Simulation summary

mBEEF run on Ta2NbV3Mn6 (Cmmm), +3% biaxial strain in the (010) plane finished: DOS within ~0.4 eV of EF = 0.380 states/eV per atom
DFT-r2SCAN run on ordered BaSn0.5Ge0.5 (#38), +0.75% (001) biaxial strain finished: calculated band gap = 0.00 eV
HISS run on Ti2SiGeO8 (#119) finished: lowest optical-branch frequency at the BZ center (negative for an imaginary mode) = 116.8 cm^-1
PET-MAD-S 1.6 (machine-learned potential) run on CaSF (C2/m) finished: volume per atom = 17.8 Å³/atom